{"compound": "diffusion of the pair of substitutional Ag and a vacancy on Si sites along the (211) twin boundary in C11b MoSi2", "method": "r2SCAN meta-GGA", "remark": "not checked against measurements; may be too low, as the bulk's cell is small", "segregation energy from the same defect in bulk MoSi2 (negative if bound) [eV]": -3.53}